First-principles data

| Compound | Space group | Case | Theory | Remark | Result | experiment |
|---|---|---|---|---|---|---|
| Co7Ge6Hf4 | Im-3m, no. 229 | - | GGA-PBEsol | - | a-axis length 7.738 Å | - |
| Ga6N5P | P3m1, no. 156 | - | PET-OMat-S (machine-learned potential) | - | K0 135 GPa | - |
| MoSe4W | P-6m2, no. 187 | neutral vacant W site, 24-atom supercell, referenced to the pure elements | optB86b-vdW | doubtful: it includes the strain energy of another functional's geometry | ΔEf 4.60 eV | - |
| chromium triiodide (CrI3) | - | 2D sheet | r²SCAN | - | largest local spin magnetic moment μ_spin 2.998 Bohr magnetons | - |
| AsNb2P (010) | Imm2, no. 44 | 5.1 Å slab | WC | doubtful: it includes the strain energy of another functional's geometry | surface energy γ 2.72 J m-2 | - |
| Nb2SC MAX phase | P63/mmc | (11-20) surface, 6.5 Å film | GGA-PBE | - | calculated E_gap 0.00 eV | bulk Nb2SC (P63/mmc): band gap = 0 eV (a metal, no gap) |
| Mg3S4Zn | Pm-3m, no. 221 | neutral vacant Zn site, cell size N_atoms = 32 | GGA-PBEsol | doubtful | total spin magnetic moment of the cell 0.414 Bohr magnetons; largest local spin magnetic moment μ_spin 0.021 Bohr magnetons | - |
| ZrTiCu2 | P4/mmm | - | EAM (force field) | - | elastic stiffness c44 74.30 GPa; Voigt-Reuss-Hill Poisson ratio ν_VRH 0.345 | - |